Simulation summary

LaYO3 [R-3]
functional: hybrid DFT (HSE06)
theoretical smallest direct gap: 5.979 eV